Calculated properties

amorphous In0.59Zn0.34Ga0.07Ox by r2SCAN meta-GGA (remark: a learned potential made the glass) => static dielectric constant 14.874
amorphous Si0.57Al0.38B0.05O1.78 by r2SCAN with HSE06's shift (remark: a learned potential made the glass) => calculated Tauc gap 6.397 eV, refractive index at 633 nm 1.510
amorphous Nb0.35Ta0.24Ti0.16Te0.25O2.29 by r2SCAN+rVV10 (remark: a learned potential made the glass) => density 5.39 g/cm³
amorphous Te0.39Se0.35Ge0.26 by r2SCAN+rVV10 (remark: a learned potential made the glass) => harmonic heat capacity (500 K) 0.255 J/(g K), harmonic heat capacity (600 K) 0.256 J/(g K)